Calculated properties

Crystal & Space group & System & Method & Remark & ⁸⁹Y Fermi contact coupling a_iso [MHz] & Anisotropic ⁸⁹Y hyperfine parameter b (A∥ = a + 2b) [MHz] \\
\hline
cubic Y2O3 & - & zirconium incorporated on the yttrium sublattice next to zirconium incorporated on the yttrium sublattice (Zr_Y–Zr_Y), charge -1, spin 1/2, on the Y site with 6 O at a mean 2.28 Å and the Y site with 6 O at a mean 2.28 Å, about C1 symmetry, nucleus: Y with 6 O at 2.25 to 2.36 Å, 3.76 Å from the atom with the most spin & PBEsol on HSE06 geometries & hardly checked against measurements for such a metal; the isotropic part lacks core polarization & -5.29 & -1.47 \\
HfO2 & Pca21 & La on Hf's site next to Y on Hf's site, charge -1, spin 1/2, about C1 symmetry, nucleus: Y with 7 O at 2.14 to 2.40 Å, part of the defect, 2.23 Å from the atom with the most spin & DFT-HSE06 & this charge is never the stable one; the electron may be partly the host's own; the isotropic part lacks core polarization & 7.85 & -0.52 \\